DFT results

C₁₂H₁₀Br₂CdN₂O₄ (#2) | OFR2 (remark: doubtful) | hole effective mass (harmonic mean over directions) 1.279 m_e